Calculated properties

## thermal ALD of Pt on Pt(111) from PtF6, then (CH3)2NNH2, doses: 10 Pa for 2 s then 100 Pa for 10 s, with 5 s purges
a mean-field microkinetic model on optB88-vdW//rev-vdW-DF2 (worse than guessing on published processes) results
remark: this model missed its lab check; no growth of Pt; that may be false, as this functional puts deposition too far uphill
net Pt gain per ALD cycle at a substrate temperature of 200 °C: 0.00 atoms/nm²